Calculated properties

Formula	System	Functional	Remark	Isotropic hyperfine parameter a(⁶⁹Ga) [MHz]	b(⁶⁹Ga) (axial hf term, A∥ = a + 2b) [MHz]
monoclinic gallia	C incorporated on the O sublattice (C(O)), charge -1, spin 1/2, on the O site with 3 Ga at a mean 1.87 Å, about Cs symmetry, nucleus: Ga with 6 O at 1.94 to 2.12 Å, 3.43 Å from the atom with the most spin	DD-PBE0 on HSE06 geometries	the isotropic part lacks core polarization	-7.19	0.34
GaN (gallium mononitride)	Sn-Fe pair (Sn(Ga)–Fe(Ga)), charge 0, spin 2, about Cs symmetry, nucleus: Ga with 4 N at 1.92 to 1.96 Å, 3.08 Å from the atom with the most spin, mean of 2 alike	PBEsol on HSE06 geometries	the isotropic part lacks core polarization	9.02	0.85
GaAs (gallium monoarsenide)	Ga-Ga pair (Ga(As)–Ga(As)), charge +1, spin 1/2, about Cs symmetry, nucleus: Ga with 4 Ga at 2.56 to 2.91 Å, part of the defect and with the most spin	r2SCAN on HSE06 geometries	the ground state is unsure; the isotropic part lacks core polarization; in a test radical the isotropic part was over 25% off the all-electron value	-189	78.1